PBEsol ΔSCF on r2SCAN geometries predicts that a Ru atom (bonded to 11 Ru at 2.55 to 2.75 Å; 2.6 Å from the defect's centre; 2.1 Å into the electrode from the electrode's outer plane) at a Ru vacancy (4.2 Å into the electrode from the electrode's outer plane) in a stack of Ru(0001)/a-SiO₂/Ru(0001) stack with 1.1 extra O atoms per nm² (remark: atoms' shifts narrowly missed their lab check; one small model of the interface) has a core-level Ru 3d binding-energy shift (relative to the same atom without the defect) of -0.14 eV, an initial-state part of the Ru 3d shift (relative to the same atom without the defect) of -0.12 eV and a final-state (screening) part of the Ru 3d shift (relative to the same atom without the defect) of -0.02 eV.